We ran r2SCAN on Ga3Al2As5 in I-4m2 (-2% biaxial strain in the (001) plane) and found that its computed direct gap Eg,dir is 1.565 eV. In the lab, Al0.40Ga0.60As (alloy, F-43m) shows a band gap of 1.92 eV (film, 296 K, band-edge photoluminescence peak energy, composition by AES).
We ran DD-RSH-CAM on C5H5FIN in P21/m (at 1.5 GPa) and found that its computed direct gap Eg,dir is 4.365 eV.